DFT results

At the r²SCAN level, Hf₂Pd₂Ga₃ (C2/m) shows a mean Hf Bader volume of 14.9 Å^3, a mean Pd Bader volume of 19.3 Å^3 and a mean Ga Bader volume of 16.1 Å^3.
According to r²SCAN, 8-MnP4 (C2/c) has an average Bader charge of Mn of 0.56 e and an average Bader charge of P of -0.14 e.
At the r²SCAN level, Co₇NiSi₁₆ (Fm3̄m) shows a reflectance at a wavelength of 450 nm of 37 %, a reflectance at a wavelength of 550 nm of 27 %, a reflectance at a wavelength of 633 nm of 22 % and a reflectance at a wavelength of 650 nm of 23 %.
At the r2SCAN+U level, Li₂MgCrF₆ (P1) shows a conduction-band effective mass of 19.00 m0.
At the r2SCAN+rVV10 level, K₄Ce₃PaS₈ (R3̄m) shows a volume per atom of 28 Å³/atom.
At the r2SCAN+rVV10 level, B1 LuTe shows a reflectance at a wavelength of 450 nm of 11 %, a reflectance at a wavelength of 550 nm of 40 %, a reflectance at a wavelength of 633 nm of 52 % and a reflectance at a wavelength of 650 nm of 54 %.
At the r²SCAN level, Rh5CuIn4 (P4/mmm) shows an interband contribution to ε2 at 0.5 eV of 45, an interband contribution to ε2 at 0.75 eV of 45, an interband contribution to ε2 at 1 eV of 31, an interband contribution to ε2 at 1.25 eV of 26, an interband contribution to ε2 at 1.5 eV of 21 and an interband contribution to ε2 at 2 eV of 17.
At the r2SCAN + SOC level, Y₃Ag₄AlS₈ (C2/m) shows a spin splitting of the valence band of 0.00 meV, a valence-band spin-splitting coefficient α of 0.00 eV Å, a conduction-electron spin splitting of 0.00 meV and a conduction-band spin-splitting coefficient α of 0.00 eV Å.